Within r²SCAN+U, CrKO4Sr in Pnma, no. 62 (remark: elastically unstable) is found to have a stiffness coefficient c44 of -12.1 GPa, a stiffness coefficient c55 of 33.0 GPa and a stiffness coefficient c66 of 27.4 GPa.

Within r²SCAN, GaIrZr in P-62m, no. 189 is found to have a stiffness coefficient c11 of 284 GPa, a stiffness coefficient c12 of 127 GPa, a stiffness coefficient c13 of 159 GPa, a stiffness coefficient c33 of 182 GPa and a stiffness coefficient c44 of 86.7 GPa.

AgAuSe2Te2 in P2/c, no. 13 was studied in r²SCAN+rVV10, where its stiffness coefficient c44 equals 17.4 GPa, its stiffness coefficient c55 equals 26.2 GPa, its stiffness coefficient c66 equals 24.5 GPa, its stiffness coefficient c15 equals -2.3 GPa, its stiffness coefficient c25 equals -7.0 GPa and its stiffness coefficient c35 equals 4.3 GPa.

AlInMgY in Pmmm, no. 47 was studied in r²SCAN, where its stiffness coefficient c44 equals 56.1 GPa, its stiffness coefficient c55 equals 59.9 GPa and its stiffness coefficient c66 equals 56.1 GPa.

Hf2N4NbSc in P2/m, no. 10 was studied in r²SCAN, where its stiffness coefficient c46 equals 46.2 GPa.

Fe2Mg3O5 in P-1, no. 2 was studied in r²SCAN+U, where its stiffness coefficient c44 equals 88.4 GPa, its stiffness coefficient c55 equals 128 GPa, its stiffness coefficient c66 equals 118 GPa, its stiffness coefficient c14 equals -20.8 GPa, its stiffness coefficient c15 equals -8.9 GPa and its stiffness coefficient c16 equals -0.6 GPa.

AlLa3S7Zn in P63, no. 173 was studied in r²SCAN, where its stiffness coefficient c11 equals 111 GPa, its stiffness coefficient c12 equals 34.7 GPa, its stiffness coefficient c13 equals 47.6 GPa, its stiffness coefficient c33 equals 63.8 GPa and its stiffness coefficient c44 equals 32.7 GPa.

Sn5Te6 in R-3m, no. 166 was studied in r²SCAN+rVV10, where its stiffness coefficient c11 equals 61.7 GPa, its stiffness coefficient c12 equals 28.5 GPa, its stiffness coefficient c13 equals 27.4 GPa, its stiffness coefficient c33 equals 43.3 GPa, its stiffness coefficient c44 equals 11.9 GPa and its stiffness coefficient c14 equals -5.6 GPa.

Ni3Zn3Ga in R-3m was studied in r²SCAN, where its stiffness coefficient c11 equals 254 GPa, its stiffness coefficient c12 equals 110 GPa, its stiffness coefficient c13 equals 77.8 GPa, its stiffness coefficient c33 equals 267 GPa, its stiffness coefficient c44 equals 43.8 GPa and its stiffness coefficient c14 equals 37.1 GPa.

La2MgNbO6 in R-3 was studied in r²SCAN, where its stiffness coefficient c15 equals -1.8 GPa.

yttrium nitride (YN) in P63/mmc, no. 194 was studied in r²SCAN, where its stiffness coefficient c11 equals 184 GPa, its stiffness coefficient c12 equals 141 GPa, its stiffness coefficient c13 equals 74.2 GPa, its stiffness coefficient c33 equals 292 GPa and its stiffness coefficient c44 equals 103 GPa.

Within r²SCAN+rVV10, La3Se4Sr in Cmmm, no. 65 is found to have a stiffness coefficient c44 of 21.2 GPa, a stiffness coefficient c55 of 76.5 GPa and a stiffness coefficient c66 of 21.6 GPa.